First-principles data

Task: estimate the hybrid DFT (HSE06) result for the N dopant at the O site of amorphous In-Ga-O with cation ratio In:Ga = 3:1 (O site with original O–In bond lengths of 2.15, 2.16, 2.17 and 2.21 Å, E_F at the CBM, referenced to ½N₂ and ½O₂) (remark: a learned potential made the glass; not checked against measurements, and a related check on crystals missed; one site in one model; includes a lasting rearrangement of the glass).
Answer: formation energy in charge state +1 5.97 eV

Q: What does DFT (r2SCAN) give for oxygen interstitial in a-InGaZnO₄ (at a site where it rests at charge 0 as a peroxide ion, with O bonded to Zn at 2.05 Å, Ga at 2.07 Å, and O bonded to Ga at 1.95 Å, Zn at 2.10 Å, In at 2.28 Å, Fermi level at the conduction band minimum, against ½O2) (remark: a learned potential made the glass; not checked against measurements, and a related check on crystals missed; one site in one model)?
A: The formation energy in charge state 0 is 0.90 eV and the formation energy in charge state -2 is -1.02 eV.

Q: What does hybrid DFT (HSE06) give for the N dopant at the O site of amorphous Ga-Zn-O with cation ratio Ga:Zn = 2:1 (O site, originally CN = 3 with r(O–Ga) = 1.87, 1.90, 1.94 Å, E_C − E_F = 0, w.r.t. ½N₂ and ½O₂) (remark: a learned potential made the glass; not checked against measurements, and a related check on crystals missed; one site in one model)?
A: The formation energy in charge state +1 is 6.38 eV and the formation energy in charge state -1 is 2.81 eV.

Task: estimate the HISS result for a near-interface H_i at the GaN(0001)/pseudomorphic Al₀.₂₅Ga₀.₇₅N interface (5.0 Å into the Al0.25Ga0.75N from interface 1, the Ga face, (0001), of GaN against Al0.25Ga0.75N, bonded to 1 N at charge +1, bonded to 1 Al + 2 Ga at charge -1, Fermi level at the VBM of GaN, against H2 molecules) (remark: one site in one model; not checked against measurements).
Answer: defect formation energy in charge state +1 -1.04 eV, defect formation energy in charge state 0 3.11 eV and defect formation energy in charge state -1 5.46 eV

Q: What does hybrid DFT (HSE06) give for the N dopant at the O site of amorphous In-Ga-O with cation ratio In:Ga = 1:2 (O site with original O–Ga bond lengths of 1.88, 1.94, 2.03 and 2.07 Å, E_F at the CBM, referenced to ½N₂ and ½O₂) (remark: a learned potential made the glass; not checked against measurements, and a related check on crystals missed; a single hole may be bound too weakly; one site in one model)?
A: The formation energy in charge state 0 is 5.23 eV.

Q: What does r2SCAN+rVV10//rev-vdW-DF2 give for SiH₃SiHSiH₃ adsorbed on the (111) facet of NiSi₂ with Si as the terminating layer (remark: the same calculation in rev-vdW-DF2 missed its lab check)?
A: The ΔE_form (ref. SiH₄(g) and H₂(g)) is -0.90 eV.

Task: estimate the RPBE//rev-vdW-DF2 result for the CH₂CHCHCHCHCHCC/Cu(111) adsorption system (remark: the same calculation in rev-vdW-DF2 missed its lab check).
Answer: ΔE_form (ref. CH₄(g) and H₂(g)) 12.86 eV

Q: What does RPBE//rev-vdW-DF2 give for SiHF₂ adsorbed on the (110) facet of Mo₃Si with Si as the terminating layer (remark: the same calculation in rev-vdW-DF2 missed its lab check)?
A: The ΔE_f (vs. HF(g), SiH₄(g), H₂(g)) is -2.76 eV.